Task: estimate the HISS result for the (001) V$_2$Al$_2$O$_7$ surface in C2/c (t$_{film}$ = 14.5 Å).
Answer: electron affinity (EA) 4.4 eV

Q: What does SevenNet-l3i5 (machine-learned potential) give for Ga$_2$CuAuLa in P4/nmm (remark: without LO-TO splitting)?
A: The highest phonon wavenumber at q = 0 (without LO–TO splitting) is 206 cm-1.

Task: estimate the HSE06 result for the (110) AgLaMgCa surface in P4mm (t$_{film}$ = 8.0 Å).
Answer: workfunction 3.0 eV

Task: estimate the r²SCAN result for Ga$_2$Fe$_6$B in P31m.
Answer: electronic density of states near the Fermi level (within about 0.4 eV) 0.489 states/eV per atom, spin polarization ratio near the Fermi energy -58.64 % and maximum local spin moment 2.760 μB